DFT-LDA predicts that Ni at the (114)[11̄0] Σ9 STGB of fcc Rh (substituting for Rh, 0.82 solute atoms per nm²) (remark: the functionals differ on the solute's moment) has a local magnetic moment on the Ni solute of 0.00 μ_B.

RPBE on rescaled rev-vdW-DF2 geometries gives P migration (outward) at IrSi(011) (Si termination) (axes b < a < c, 1.3 P atoms/nm², from its most stable site up to 2.15 Å deep to that on the surface) (remark: not checked against measurements; a host atom moved far off its site; metastable, as a structure with a displaced host atom lies over 1 eV lower; a lower route may have been missed; the saddle leads to a state with a displaced host atom) an overall activation energy (no ZPE) of 0.15 eV.

HSE06 hybrid DFT gives an interstitial H atom in zincblende indium monophosphide in F4̄3m (charge 0, spin 1/2, about C3v symmetry, nucleus: In with 4 P at 2.54 to 2.57 Å and 1 H at 2.77 Å, 4.22 Å from the atom with the most spin, mean of 3 alike) (remark: this charge is never the stable one; the isotropic part lacks core polarization) a ¹¹⁵In isotropic hyperfine constant of 194 MHz and a ¹¹⁵In dipolar hyperfine coupling T (A∥ = A_iso + 2T) of 5.61 MHz.

DFT (PBEsol) predicts that a perovskite cell of 8 SrHfO₃ units with 4 of its hafnium atoms replaced by tin (one quasi-random cell, stress-free, space group P-1) (remark: not checked against measurements) has a lowest zone-center optical phonon frequency of the 40-atom cell without LO-TO splitting of 69 cm^-1 and a Gamma-point frequency of the top optical branch (40-atom cell, nonanalytic term omitted) of 799 cm^-1.

r2SCAN meta-GGA predicts that an O vacancy near the interface of Al-doped HfO₂/SiO₂ on Si(001) (0.8 Å into the amorphous SiO2 from interface 2, the first interface of SiO2 with HfO2, total charge +1, reaction: among the atoms of Si-H-Si, a step that breaks Si-H, O-Si and Hf-O and forms Si-Si, O-Hf, O-Hf, O-H, O-Hf and O-Al) (remark: one path at one site in one model; a more direct path may be much lower; the start differs between HSE06 and r2SCAN; not checked against measurements) has a forward energy barrier of 1.89 eV.

finite-field PBEsol predicts that those unreacted Si-H bonds that were held in place (8 per cell) around the step Si-H* + HfCl4 → Si-HfCl3* + HCl on H–Si(111) (one Si–H bond per surface Si) (1.2 nm² cell) (remark: not checked against measurements; the product may have lower forms; each bond is taken as a local mode) has an integrated molar absorption coefficient summed over their IR stretching bands (after the step, field normal to the surface) of 46 km/mol.

r2SCAN+rVV10 predicts that the reaction H* + H* → H2(g) (recombinative desorption) at two bonded surface atoms (Ga-H and Sb-H) on otherwise clean GaAs(110) (1.35 nm² cell) has a transition-state interatomic distance of the H–H bond made in the reaction of 1.22 Å, a TS bond length of the Ga–H bond that is cleaved of 1.66 Å, a TS bond length of the Sb–H bond that is cleaved of 2.02 Å and a lower bound on the imaginary vibrational wavenumber of the transition state of 1076 cm^-1.

HSE06 hybrid DFT predicts that interstitial O near the interface of SiO2 on the polar faces of Al0.25Ga0.75N (2.4 Å into the Al0.25Ga0.75N from interface 2, the N face, (000-1), of Al0.25Ga0.75N against SiO2, bonded to 2 Al + 2 Ga at charge +2, bonded to 2 Al + 1 Ga at charge -2) (remark: one site in one model; the defect moves or rebonds away from this site; its depth differs with its charge; this method missed its lab check) has an isotropic 14N hyperfine parameter at the most spin-polarized atom in charge state +1 of 26.8 MHz.